Computed values

Compound, Case, Method, Remark, E_vac(P+ face) − E_vac(P− face) [eV]
a free-standing (101) film of 8 cation layers cut from polar orthorhombic (Pca21) HfO2, "polar axis c, at +1.5% biaxial strain, bare", PBEsol on r2SCAN+rVV10 geometries, not checked against measurements; it may have no barrier to the lower form; only metastable, -1.48